crystal & system & theory & remark & Bader charge of the reacting Ru atom at the transition state [e] & Bader charge of the reacting Hf atom at the transition state [e] & Bader charge of the reacting N atom at the transition state [e] \\
\hline
clean ruthenium (0001) surface & reaction HfCp(NMe2)3 → Hf(C5H5)(NMe2)2* + NMe2* (HfCp(NMe2)3 = (cyclopentadienyl)tris(dimethylamido)hafnium) at a full inhibitor layer of aniline (bound by aniline → C6H6N* + ½ H2; 1.9 per nm²), supercell area of 1.57 nm² & r²SCAN+rVV10 & an unconfirmed saddle & 0.07 & 2.26 & -1.09 \\